DFT results

Crystal	Symmetry	Case	Functional	Result
Co3Ru5	P3m1	-	PET-OMat-S (machine-learned potential)	bulk modulus K 240 GPa
V3Nb3C4	Amm2	-	PBEsol	volume 10.6 Å3/atom
V2TiTa3C6	P3m1	-	r2SCAN	electronic density of states near the Fermi level (within about 0.4 eV) 0.394 states/eV per atom
SnZrHf2S8	Pm	free-standing 2D crystal, 1 layer	vdW-DF-C09	calculated minimum direct band gap 1.351 eV